With transition-state theory on r2SCAN+rVV10 (no better than guessing on published processes), we obtain for the initial uptake of MoO2Cl2 after the inhibitor CF3COOH (100 Pa; a layer with a one-molecule gap in each cell wherever it stays) on bare Mo(110) against amorphous Si3N4 having 4.3 NH2 and 4.3 NH sites per nm² (precursor at 10 Pa) (remark: this method missed its lab check on sticking probabilities; first steps on ideal surfaces, not a film's selectivity; one patch of a glass that a learned potential made; the limits are for a further step that takes 1 s or no time; the slab has a lower form; this approach missed its lab check on selectivity; uptake on Mo(110) is rough; uptake on Si3N4 may be too high) a lower limit of log10 of the uptake rate on Mo(110) over that on Si3N4 (400 °C) of 2.1 and a upper limit of log10 of the uptake rate on Mo(110) over that on Si3N4 (400 °C) of 5.9.